DFT results

- orthorhombic TiNb₁₄Ir (#65): r²SCAN enthalpy of formation -0.11 eV atom⁻¹
- orthorhombic CaAgAuGa₂ (#44): r²SCAN wavelength of the dip in reflectivity 720 nm, reflectivity at the dip wavelength 59 %
- Hf3NiGa2Al3 (P-62m): r²SCAN Hf-site Vzz -5.25 ×10²¹ V/m², EFG asymmetry parameter η at the Hf site 0.22, modulus of the hafnium nuclear quadrupole coupling e²Qq/h 428 MHz, frequency of the uppermost Hf NQR line 91.2 MHz, Ni-site Vzz -1.87 ×10²¹ V/m², EFG asymmetry parameter η at the Ni site 0.00
- tetragonal MgCu₂As₂ (#139): r²SCAN real relative permittivity (n² − k²) at 633 nm -7.9, imaginary part of the dielectric function at 633 nm 11